Calculated properties

[r2SCAN+rVV10 shifted to the HSE06 gap] CsCeCuS3 (Cmcm, #63): refractive index along the a axis at 589 nm = 3.27, refractive index n along [010] at λ = 589 nm = 2.40, refractive index n in the crystallographic c direction at λ = 589 nm = 3.48
[r2SCAN+rVV10 shifted to the HSE06 gap] Hg3S2I2 (Imma): refractive index along the a axis at 589 nm = 2.67, refractive index n along [010] at λ = 589 nm = 2.64, refractive index n in the crystallographic c direction at λ = 589 nm = 2.63